compound  case  method  remark  result
disordered RuO2 layer on Ru(0001), with 3.8 OH per nm² (a model of ruthenium's native oxide)  reaction HfCl4 → HfCl3* + Cl* at a full inhibitor layer of 3-hexyne (bound by hexyne → C6H10*; 0.6 per nm²), surface cell area 1.57 nm²  r²SCAN+rVV10  not checked against measurements; one patch of a glass that a learned potential made  apparent barrier (transition state vs. separated reactants) -2.25 eV; surface reaction barrier starting from the adsorbed state 0.55 eV; ΔE_TS = E_TS(with inhibitor) − E_TS(without inhibitor), best site on each surface -0.05 eV; ΔE, separated reactants → adsorbed products -2.26 eV
bare TaN(100) (cubic, distorted)  reaction MoO2(acac)2 → C10H13MoO6* + H* (by C-H scission, on the surface's metal atoms; MoO2(acac)2 = bis(acetylacetonato)dioxomolybdenum), surface cell area 1.54 nm²  RPBE//r²SCAN+rVV10  r2SCAN+rVV10 missed its lab check on barriers; a structure isn't fully relaxed; crowded by its periodic images; its electronic state is in doubt; other bonds change too; the ideal slab's distortion is peculiar to this cell  apparent barrier (transition state vs. separated reactants) -3.19 eV
amorphous HfO2 surface with an OH density of 6.7 nm⁻²  reaction Hf(NEtMe)4 → HfC12H32N4(H)* (in which the surface's O-H bond parts, with what it took from the surface in brackets; Hf(NEtMe)4 = tetrakis(ethylmethylamido)hafnium) at a full inhibitor layer of ethanol (bound by EtOH + OH* → C2H5O* + H2O; 5.9 per nm²), less one molecule per cell,, surface cell area 1.19 nm²  rev-vdW-DF2//r²SCAN+rVV10  not checked against measurements; an unconfirmed saddle; one patch of a glass that a learned potential made  apparent barrier (transition state vs. separated reactants) -0.10 eV; ΔE_TS = E_TS(with inhibitor) − E_TS(without inhibitor), best site on each surface 1.12 eV
hydroxylated ZrO2(-111) in the monoclinic phase, with 4.5 bridging OH/nm²  reaction O-H* + Ru(acac)3 → O-Ru(acac)2* + Hacac (Ru(acac)3 = tris(acetylacetonato)ruthenium), surface cell area 1.33 nm²  r²SCAN+rVV10  this method missed its lab check on barriers; crowded by its periodic images  apparent barrier (transition state vs. separated reactants) -0.50 eV
bare (110) face of molybdenum  reaction [C5H14NSi]* + Ta(NtBu)(NMe2)3 → NMe2* + [C5H14NSi]Ta(NtBu)(NMe2)2* (Ta(NtBu)(NMe2)3 = (tert-butylimido)tris(dimethylamido)tantalum) at a full inhibitor layer of (dimethylamino)trimethylsilane (bound by SiMe3(NMe2) → SiC5H14N* + ½ H2; 2.0 per nm²), surface cell area 1.54 nm²  r²SCAN+rVV10  not checked against measurements; an unconfirmed saddle  apparent barrier (transition state vs. separated reactants) 1.57 eV; surface reaction barrier starting from the adsorbed state 2.24 eV
amorphous TiO2 with 4.1 OH per nm²  reaction Ru(acac)2(CO)2 → Ru(acac)(CO)2* + acac* (Ru(acac)2(CO)2 = bis(acetylacetonato)dicarbonylruthenium), 1.46 nm² cell  HSE06-D3(BJ)//r²SCAN+rVV10  r2SCAN+rVV10 missed its lab check on barriers; one patch of a glass that a learned potential made; the saddle may be that of another motion  apparent barrier (transition state vs. separated reactants) -0.98 eV; largest step barrier relative to a minimum on the path 0.71 eV
bare (111) face of copper  reaction [CHO2]* + Ru(tmm)(CO)3 → [CHO2]Ru(tmm)(CO)2* + CO (Ru(tmm)(CO)3 = tricarbonyl(trimethylenemethane)ruthenium) at a full inhibitor layer of HCOOH (bound by HCOOH → CHO2* + ½ H2; 6.7 per nm²), surface cell area 1.48 nm²  optB88-vdW//r²SCAN+rVV10  not checked against measurements; an unconfirmed saddle  apparent barrier (transition state vs. separated reactants) 1.06 eV; surface reaction barrier starting from the adsorbed state 1.68 eV
bare Ru(0001)  reaction TiBr4 → TiBr4* (between the inhibitors) at a full inhibitor layer of butanethiol (bound by BuSH → C4H9S* + ½ H2; 5.7 per nm²), less one molecule per cell,, 1.57 nm² cell  optB88-vdW//r²SCAN+rVV10  not checked against measurements; the inhibitors move aside, over an unknown barrier; the top may be a constrained point on the way into the layer  apparent barrier (transition state vs. separated reactants) 0.15 eV
model of the native oxide film on cobalt, wurtzite CoO(0001) with bridging OH at a surface density of 5.7 nm⁻²  reaction MoO2Br2 → MoO2Br* + Br* (with one of the surface's O pulled off it and onto the Mo in the product's settled form), surface cell area 1.40 nm²  optB88-vdW//r²SCAN+rVV10  r2SCAN+rVV10 missed its lab check on barriers; a lower path may exist; an unconfirmed saddle; this method nearly closes the oxide's gap  apparent barrier (transition state vs. separated reactants) -1.94 eV
bare TiN(100) slab  reaction MoO2(acac)2 → C10H13MoO6* + H* (by C-H scission, on the surface's metal atoms; MoO2(acac)2 = bis(acetylacetonato)dioxomolybdenum), surface cell area 1.78 nm²  r²SCAN+rVV10  this method missed its lab check on barriers; crowded by its periodic images  apparent barrier (transition state vs. separated reactants) -4.32 eV
amorphous SiO2 bearing 4.1 fluorine atoms per square nanometer  reaction Mo(PhEt)2 → Mo(PhEt)* + PhEt (Mo(PhEt)2 = bis(ethylbenzene)molybdenum), surface cell area 1.45 nm²  optB88-vdW//r²SCAN+rVV10  r2SCAN+rVV10 missed its lab check on barriers; a lower path may exist; a structure isn't fully relaxed; one patch of a glass that a learned potential made; the products lie above the transition state; the slab has a lower form  apparent barrier (transition state vs. separated reactants) 1.07 eV
a-WO3 surface (4.1 OH nm⁻²) representing the native oxide of tungsten  reaction O-H* + MoCl5 → O-MoCl4* + HCl at a full inhibitor layer of acetic acid (bound by AcOH + OH* → C2H3O2* + H2O; 3.4 per nm²), less one molecule per cell,, surface cell area 1.46 nm²  optB88-vdW//r²SCAN+rVV10  not checked against measurements; an unconfirmed saddle; may be too low, as electrons probably enter the slab's coarsely sampled conduction band; one patch of a glass that a learned potential made  apparent barrier (transition state vs. separated reactants) 0.16 eV; surface reaction barrier starting from the adsorbed state 1.31 eV; ΔE_TS = E_TS(with inhibitor) − E_TS(without inhibitor), best site on each surface 0.54 eV
bare W(110)  reaction [C4H9S]* + MoO2(acac)2 → acac* + [C4H9S]MoO2(acac) (MoO2(acac)2 = bis(acetylacetonato)dioxomolybdenum) at a full inhibitor layer of butanethiol (bound by BuSH → C4H9S* + ½ H2; 6.1 per nm²), 1.48 nm² cell  r²SCAN+rVV10  not checked against measurements; from a constrained structure, not a true saddle; its electronic state is in doubt  apparent barrier (transition state vs. separated reactants) 6.77 eV; surface reaction barrier starting from the adsorbed state 7.47 eV
bare (111) face of platinum  reaction Ru(chd)(CO)3 → Ru(chd)(CO)2* + CO* (Ru(chd)(CO)3 = tricarbonyl(1,3-cyclohexadiene)ruthenium), surface cell area 1.07 nm²  rev-vdW-DF2//r²SCAN+rVV10  r2SCAN+rVV10 missed its lab check on barriers; a higher saddle may lie on the way; an unconfirmed saddle; its electronic state is in doubt  apparent barrier (transition state vs. separated reactants) -2.39 eV
bare WC(0001), ending in W  reaction Hf(NMe2)4 → C8H23HfN4* + H* (by C-H scission; Hf(NMe2)4 = tetrakis(dimethylamido)hafnium) at a full inhibitor layer of aniline (bound by aniline → C6H6N* + ½ H2; 3.4 per nm²), 0.88 nm² cell  r²SCAN+rVV10  not checked against measurements; from a constrained structure, not a true saddle; the layer has a lower form  apparent barrier (transition state vs. separated reactants) 1.25 eV; ΔE_TS = E_TS(with inhibitor) − E_TS(without inhibitor), best site on each surface 4.60 eV
amorphous Al2O3 surface with an OH density of 7.2 nm⁻²  reaction O-H* + Hf(NMe2)4 → O-Hf(NMe2)3* + HNMe2 (Hf(NMe2)4 = tetrakis(dimethylamido)hafnium) at a full inhibitor layer of bis(dimethylamino)dimethylsilane (bound by SiMe2(NMe2)2 + H* → SiC4H12N* + C2H7N; 1.8 per nm²), surface cell area 1.11 nm²  rev-vdW-DF2//r²SCAN+rVV10  not checked against measurements; one patch of a glass that a learned potential made; the slab has a lower form; the top may be a constrained point on the way into the layer  apparent barrier (transition state vs. separated reactants) -0.08 eV
clean C54-TiSi2(001) surface  reaction Ru(PhEt)(Et-chd) → Ru(PhEt)* + Et-chd* (with further changes of bonds; Ru(PhEt)(Et-chd) = (1-ethyl-1,4-cyclohexadiene)(ethylbenzene)ruthenium), surface cell area 1.57 nm²  rev-vdW-DF2//r²SCAN+rVV10  r2SCAN+rVV10 missed its lab check on barriers; a higher saddle may lie on the way; crowded by its periodic images; other bonds change too; the saddle may be that of another motion; the slab has a lower form  apparent barrier (transition state vs. separated reactants) -2.87 eV
Cu2O(100) with bridging OH at an areal density of 5.6/nm², standing in for copper's native oxide  reaction HfCl4 → HfCl4* (between the inhibitors) at a full inhibitor layer of 3-hexyne (bound by hexyne + H* → C6H11*; 2.8 per nm²), surface cell area 1.43 nm²  HSE06-D3(BJ)//r²SCAN+rVV10  not checked against measurements; a lower path may exist; the top may be a constrained point on the way into the layer  apparent barrier (transition state vs. separated reactants) -0.18 eV; surface reaction barrier starting from the adsorbed state 1.21 eV
a-Si3N4 with 4.3 NH2/nm² and 4.3 NH/nm²  reaction N-H* + HfCp(NMe2)3 → N-Hf(NMe2)3* + CpH (HfCp(NMe2)3 = (cyclopentadienyl)tris(dimethylamido)hafnium), surface cell area 1.16 nm²  optB88-vdW//r²SCAN+rVV10  r2SCAN+rVV10 missed its lab check on barriers; crowded by its periodic images; its edge-sharing tetrahedra may be unusually reactive; one patch of a glass that a learned potential made; the slab has a lower form  apparent barrier (transition state vs. separated reactants) -0.03 eV
Si0.5Ge0.5(100), with OH on each dimer's Si and H on its Ge, on alternate sides of the row  reaction Ru(tmm)(CO)3 → Ru(tmm)(CO)2* + CO (Ru(tmm)(CO)3 = tricarbonyl(trimethylenemethane)ruthenium) at a full inhibitor layer of (dimethylamino)trimethylsilane (bound by SiMe3(NMe2) + H* → SiC3H9* + C2H7N; 3.3 per nm²), less one molecule per cell,, 1.22 nm² cell  rev-vdW-DF2//r²SCAN+rVV10  not checked against measurements; a spectator ligand has slipped on or left its metal; from a constrained structure, not a true saddle; one random arrangement of the alloy; the constraint may raise the top; the true top may be higher  apparent barrier (transition state vs. separated reactants) 1.63 eV; surface reaction barrier starting from the adsorbed state 2.09 eV; ΔE_TS = E_TS(with inhibitor) − E_TS(without inhibitor), best site on each surface 0.54 eV
dimerized Si(100)-(2×1) slab bearing one OH per dimer along one side of the row and one H per dimer along the other  reaction Ru(tmm)(CO)3 → Ru(tmm)(CO)2* + CO (Ru(tmm)(CO)3 = tricarbonyl(trimethylenemethane)ruthenium) at a full inhibitor layer of (dimethylamino)trimethylsilane (bound by SiMe3(NMe2) + H* → SiC3H9* + C2H7N; 3.4 per nm²), less one molecule per cell,, surface cell area 1.18 nm²  optB88-vdW//r²SCAN+rVV10  not checked against measurements; from a constrained structure, not a true saddle  apparent barrier (transition state vs. separated reactants) 0.98 eV; surface reaction barrier starting from the adsorbed state 1.95 eV; ΔE_TS = E_TS(with inhibitor) − E_TS(without inhibitor), best site on each surface 0.04 eV
hydroxylated rutile SnO2(110), with 4.7 terminal OH and 4.7 bridging OH per nm²  reaction O-H* + MoOCl4 → O-MoCl4(OH)*, 1.29 nm² cell  rev-vdW-DF2//r²SCAN+rVV10  r2SCAN+rVV10 missed its lab check on barriers; other bonds change too; sensitive to the slab's thickness; the saddle may be that of another motion  apparent barrier (transition state vs. separated reactants) -0.14 eV
hydroxylated wz-ZnO(0001) slab with a bridging OH surface density of 5.6 nm⁻²  reaction Hf(NMe2)4 → Hf(NMe2)3* + NMe2* (Hf(NMe2)4 = tetrakis(dimethylamido)hafnium) at a full inhibitor layer of (dimethylamino)trimethylsilane (bound by SiMe3(NMe2) + H* → SiC3H9* + C2H7N; 2.8 per nm²), less one molecule per cell,, surface cell area 1.44 nm²  optB88-vdW//r²SCAN+rVV10  not checked against measurements; a lower path may exist; a surface atom is drawn up, over an unknown barrier; from a constrained structure, not a true saddle; the polar slab has an unscreened field; the top may be a constrained point on the way into the layer  apparent barrier (transition state vs. separated reactants) -0.39 eV; ΔE_TS = E_TS(with inhibitor) − E_TS(without inhibitor), best site on each surface 2.50 eV
amorphous MoO3 with 4.1 OH/nm² (model of the native oxide on Mo)  reaction O-H* + Ru(tmm)(CO)3 → O-Ru(CO)3(tmm·H)* (Ru(tmm)(CO)3 = tricarbonyl(trimethylenemethane)ruthenium) at a full inhibitor layer of pyridine (bound by pyridine → C5H4N* + H*; 2.0 per nm²), less one molecule per cell,, surface cell area 1.46 nm²  rev-vdW-DF2//r²SCAN+rVV10  not checked against measurements; a structure isn't fully relaxed; from a constrained structure, not a true saddle; one patch of a glass that a learned potential made  apparent barrier (transition state vs. separated reactants) 0.11 eV; surface reaction barrier starting from the adsorbed state 0.77 eV; ΔE_TS = E_TS(with inhibitor) − E_TS(without inhibitor), best site on each surface -0.07 eV